Calculated properties

At the DFT (PBE) level, potassium hexabromoselenate(IV) (K₂SeBr₆) [#225] ((001) in-plane biaxial strain of +2.25%) shows a calculated band gap Eg of 1.52 eV. According to PBE0, HfSiO4 [P-421m] (on the lattice of HfTiO4) has a calculated band gap Eg of 5.15 eV. Experiment gives unstrained HfSiO4 (amorphous) a band gap of 6.0 eV. According to GW (G0W0 from PBE), cubic sodium tetraselenoantimonate ((001) in-plane biaxial strain of +2.4%) has a calculated band gap Eg of 2.14 eV. According to mBJ, AlCu₂InO₄ [#164] ((0001) in-plane biaxial strain of -2.4%) has a calculated band gap Eg of 0.99 eV.